Calculated properties

At the DD-r2SCAN level, molybdenum replacing zirconium in monoclinic ZrO2 (minimum-energy configuration at every charge state) (remark: not checked against measurements) shows a transition level ε(2+/1+) measured from the VBM of 2.36 eV, a pressure coefficient of the (+2/+1) transition level relative to the valence band maximum of 5 meV/GPa and a rate of change with pressure of E_C − E_T for the (+2/+1) level of -3 meV/GPa.
At the PBEsol level, grain boundary diffusion of Si along the Σ5 (310)[001] symmetric tilt grain boundary in fcc Ir (remark: the same calculation in r2SCAN missed its lab check) shows a Q along [001] (formation + migration) of 1.99 eV, a Q along [1-30] (formation + migration) of 2.29 eV, a minimum activation energy over directions, referenced to bulk diffusion of -1.62 eV and an activation energy in the easiest direction minus the bulk value, plus the segregation energy of -2.51 eV.
At the r2SCAN ΔSCF on r2SCAN+rVV10 geometries level, an In atom (in C2H7InNO; bonded to O and N, and to 2 O of the surface) of the adsorbed product of the step O-In(NMe2)2* + H2O → O-In(NMe2)(OH)* + HNMe2 (earlier: In(NMe2)3 monomer binds at O-H and loses NMe2 as HNMe2) on hydroxylated wurtzite ZnO(0001) (5.6 bridging OH/nm²) (areal coverage of 0.92 per square nanometer) (remark: its lab check passed, but had no case like this; the slab has an unscreened polarization field; the slab's own field lowers the top's lines by roughly 0.2 eV against the substrate's; its calibration, in a metal, may not carry over; the product may have lower forms) shows a binding energy E_b of the indium 3d5/2 level with respect to the vacuum level of the surface without adsorbates (calibrated to one measured line) of 447.43 eV.
According to r2SCAN+rVV10, rock salt AlN with Ga on 12.5% of the cation sites and Y on 12.5% of the cation sites (stress-free, one quasi-random Al36Ga6Y6N48 cell) has a cell volume divided by the number of cation sites of 18.53 Å^3.
According to r2SCAN ΔSCF on r2SCAN+rVV10 geometries, an F atom (bonded to Hf of the surface) of reacted SF4 (split into F3S (on Hf and O) and F (on Hf)) on pristine (-111) facet of m-HfO2 (areal coverage of 0.76 per square nanometer) (remark: its lab check passed, but had no case like this; other products may be lower) has a binding energy E_b of the fluorine 1s level with respect to the vacuum level of the surface without adsorbates (calibrated to one measured line) of 689.34 eV.
According to a mean-field microkinetic model on r2SCAN+rVV10//rev-vdW-DF2 (worse than guessing on published processes), thermal ALD of ZrSi2 on Si-terminated ZrSi2(021) (axes c < a < b) from ZrCp2Cl2, then SiHCl3, then H2 (doses: 10 Pa for 2 s then 100 Pa for 10 s then 100 Pa for 10 s, with 5 s purges) (remark: this model missed its lab check; the model has no sink for the precursor's carbon, so any that stays limits growth; some by-products' volatility is assumed; etching, with solid ZrC favoured; that may be false, as this functional puts deposition too far uphill) has a net Si loading per cycle at T = 400 °C of -1.7 atoms/nm² and a net Zr loading per cycle at T = 400 °C of -0.84 atoms/nm².
According to RPBE on r2SCAN geometries, osmium diffusion via vacancies in ScAl3 [Pm-3m, #221] (on the Al sublattice, in a pair with one Al vacancy) (remark: not checked against measurements; activation energies built on it missed their lab check) has a 3D migration barrier of 2.13 eV and a highest saddle-point energy for solute jumps, relative to the most stable solute–vacancy pair of 2.13 eV.
According to rev-vdW-DF2, NH2NH/Mo(321) with 1.8 acac nm⁻² preadsorbed (1.67 nm² cell, acac: acetylacetonate) (remark: this method missed its lab check on clean surfaces; the layer has a lower arrangement that the search missed) has a formation energy referenced to gas-phase NH3 and H2 of -0.19 eV.
According to r2SCAN on r2SCAN+rVV10 geometries, a C atom (bonded to H, 2 C and Mg; C-C 1.42 Å, C-Mg 2.33 Å; one of 5 alike) of intact adsorbed MgCp2 on bare Ge(100) slab with p(2×2) dimer buckling (areal coverage of 0.78 per square nanometer) (remark: partly dissociated, with a bond stretched by over 18%) has a ground-state q_Bader(C) of -0.25 e, a Bader charge on C in the core-hole state, including the charge of the hole of -1.30 e, an increase in the adsorbate's Bader electron population with the core hole (an overestimate of the charge transfer) of 0.16 and a full span of initial-state C 1s XPS shifts within the set of like atoms (highest − lowest) of 0.12 eV.
At the r2SCAN ΔSCF level, an O atom (of a hydroxyl; neighbours Ga at 1.99 Å (which has 6 O), In at 2.21 Å (5 O), In at 2.51 Å (6 O); H at 0.982 Å; 0.98 Å from the defect) at interstitial H (charge +1; as a hydroxyl; nearest metals Ga at 2.4 Å, In at 2.6 Å, In at 2.7 Å, Zn at 2.8 Å and In at 3.0 Å) in a-InGaZnO (In:Ga:Zn = 3:1:1) (remark: a learned potential made the glass; without the cell's charged background, about 0.2 eV higher per unit of positive charge) shows an O 1s binding energy relative to the average for oxygen in the defect-free film of 1.66 eV.
According to r2SCAN+rVV10, the etch step (*O)Si(OH)3 + H2O(g) + H2O(g) → *OH + H2O(g) + Si(OH)4(g) (H2O breaking the last Si-O back bond, with a second H2O as the proton's relay; once the site has reacted with 2 H2O) on amorphous SiO2 surface with a coverage of 4.1 OH/nm² (Si site with initial Si-O bond lengths of 1.62, 1.63, 1.63 and 1.63 Å, cleavage of the 1.63 Å bond, 1.45 nm² surface cell) (remark: one patch of a glass that a learned potential made; one site of one small amorphous model; the surface is metastable, as it has a lower form) has a ΔZPE for co-adsorption of both molecules prior to reaction of 0.22 eV and a ΔE_ZPE (separated reactants → separated products) of 0.00 eV.
At the non-spin-polarized r2SCAN+rVV10//rev-vdW-DF2 in VASP level, the reaction Al(CH3)2* + RuF5* → Al(CH3)2F* + RuF4* on RuAl(110) (remark: the same calculation in rev-vdW-DF2 missed its lab check; these minima needn't be the lowest) shows a forward E_b with the local minimum just ahead of the TS on the path as initial state of 0.287 eV and a reverse activation energy relative to the adjacent product-side local minimum of 1.311 eV.
According to RPBE on r2SCAN geometries, amorphous Pd80Si20 with one Pd atom replaced by Be (site-averaged) (remark: the same calculation in r2SCAN missed its lab check; a learned potential made the glass; some hops differ from the host atom's; only 2 sites gave a value; sites were chosen for an easy hop of the host's atom) has a ΔQ relative to Pd self-diffusion (ΔE_m − E_b, vacancy mechanism, E_b > 0 for attraction) of 0.09 eV.
At the CCSD(T) with a fixed core hole on r2SCAN+rVV10 geometries level, an O atom (bonded to S; one of 2 alike) of gaseous sulfur dioxide (SO2) (isolated molecule) shows an O 1s binding energy shift relative to O bonded to 2 H in gas-phase H2O of -0.09 eV.
According to transition-state theory with Eckart tunneling on PBE0-D3(BJ)//ωB97X-D3(BJ), the gas-phase protolysis Hf(N(CH3)2)4 + (CH3)3CNH2 → Hf((CH3)3CNH)(N(CH3)2)3 + HN(CH3)2 (remark: the same calculation in ωB97M-V missed its lab check on rates) has a log10 of the high-pressure-limit rate constant (cm³ molecule⁻¹ s⁻¹) at 100 °C of -16.8, a log10 of the high-pressure-limit rate constant (cm³ molecule⁻¹ s⁻¹) at 200 °C of -16.6, a log10 of the high-pressure-limit rate constant (cm³ molecule⁻¹ s⁻¹) at 300 °C of -16.5 and a log10 of the high-pressure-limit rate constant (cm³ molecule⁻¹ s⁻¹) at 400 °C of -16.3.
According to r2SCAN, an In atom (bonded to 5 O; 2.86 Å from the defect) at interstitial H (charge +1; as a hydroxyl; nearest metals In at 2.6 Å, Ga at 2.6 Å, Ga at 2.7 Å, In at 2.9 Å and In at 2.9 Å) in amorphous In-Ga-O with In:Ga = 3:1 (remark: not checked against measurements; a learned potential made the glass; without the cell's charged background, about 0.2 eV higher per unit of positive charge; with the core hole its sign may differ) has an In 1s binding energy shift in the initial-state approximation, relative to the In mean in the pristine film of 0.41 eV and an initial-state contribution to the In 1s binding energy shift, referenced to the same atom with no defect present of 0.17 eV.
According to r2SCAN-D4/SMD//B3LYP-D4, the cleavage of the Ge–Ge bond in the Ge cluster model Ge(GeH3)(OH)2-GeH3 by aqueous OH⁻ (associative attack at 1 molar etchant, with 6 more water molecules included explicitly) (remark: this method missed its lab check) has a Gibbs energy ΔG of the post-reactive complex relative to the reactants at infinite separation (25 °C) of -17.4 kJ mol⁻¹.
According to r2SCAN, an O atom (neighbours Ga at 1.92 Å (which has 5 O), In at 2.06 Å (5 O), In at 2.19 Å (5 O); 2.34 Å from the defect) at interstitial H (charge -1; as H on metal; nearest metals Zn at 1.6 Å, In at 1.9 Å, Zn at 2.4 Å, Zn at 2.5 Å and Ga at 2.9 Å) in a-InGaZnO (In:Ga:Zn = 2:1:3) (remark: not checked against measurements; a learned potential made the glass; usually not the lowest form at this charge; without the cell's charged background, about 0.2 eV higher per unit of positive charge; with the core hole its sign may differ) has an O 1s binding energy shift in the initial-state approximation, relative to the O mean in the pristine film of -0.89 eV and an initial-state contribution to the O 1s binding energy shift, referenced to the same atom with no defect present of -0.54 eV.
At the r2SCAN on r2SCAN+rVV10 geometries level, a freestanding Hf0.5Zr0.5O2 membrane with (100) faces and 6 cation layers, derived from the polar oIII polymorph (Pca2_1) (polar direction c, Hf/Zr/Hf/Zr plane sequence, each surface loses 2 O per 26 Å² cell and gains 2 F per O lost) (remark: not checked against measurements; the bare film is only metastable) shows a total-energy change per oxygen atom of the bare film replaced by 2 F, with uptake of HF and release of H2O (exothermic if negative) of -2.259 eV.
At the r2SCAN level, an In atom (bonded to 5 O; 3.98 Å from the defect) at an O vacancy (charge +2; the missing O was bonded to 2 In and 1 Ga; nearest metals In at 2.2 Å, Ga at 2.8 Å, In at 3.0 Å, Zn at 3.2 Å and Ga at 3.3 Å) in a-InGaZnO (In:Ga:Zn = 1:3:2) (remark: such values missed their lab check, which had only other elements; a learned potential made the glass) shows a ¹¹⁵In quadrupolar coupling constant C_Q of 256 MHz and a quadrupolar asymmetry of 0.69.
At the HSE06 level, nitrogen replacing oxygen adjacent to an oxygen vacancy in bixbyite In2O3 (total magnetic moment 0 μB for q = +3 and 1 μB for q = +2, metastable configuration at q = +2) (remark: one charge is never the lowest (negative U); the pair isn't bound at some charges; depends on the cell's size) shows a mass-weighted displacement ΔQ between charge states +3 and +2 of 1.23 amu^½ Å and a largest atomic displacement between the +3 and +2 charge states of 0.06 Å.
According to r2SCAN + one-dimensional multiphonon theory with HSE06 coupling, Ge on Si's site next to Ge on Si's site in beta-Si3N4 [P63/m] (net spin 1 μB at charge -1 and 0 μB at charge -2, in a metastable form at charge -1) (remark: it has rearranged away from the named sites; one charge is never the lowest (negative U); such values missed their lab check badly, and real capture can be far faster) has a direct multiphonon electron capture cross-section at 300 K, charge state -1 of 1e-19 cm².
At the LDA on r2SCAN+rVV10 geometries level, a shorted FeCAP made of (001)-oriented Pca21 ZrO2 and (0001)-oriented, titanium-terminated TiB2 electrodes (8 cation layers thick, AlB2-type TiB2 strained to match the film, abrupt interfaces, single domain, polarization referenced to cubic fluorite) (remark: the same calculation in r2SCAN+rVV10 missed its lab check; includes any change in the interface's bonding) shows an electron barrier with polarization pointing away from the electrode minus that with it pointing toward the electrode of 0.31 eV.
According to r2SCAN, cadmium replacing indium adjacent to antisite phosphorus on the indium sublattice in InP (charge +1, Cs symmetry, local vibrational mode: the 6th highest of 9 found about its light atoms, mostly of atoms other than the defect's P, in a phonon gap) (remark: further local modes may be missing) has a modal kinetic energy fraction (one P at 2.23 Å from the defect P) of 0.53, a mode kinetic energy fraction on the largest contributor of the 3 P neighbors 2.27 Å from the defect's P of 0.18, a fraction of the mode's kinetic energy on one P atom 2.27 Å from the defect P (2nd largest among 3 such atoms) of 0.10 and a mode kinetic energy fraction on the 3rd largest contributor of the 3 P neighbours 2.27 Å from the defect's P of 0.09.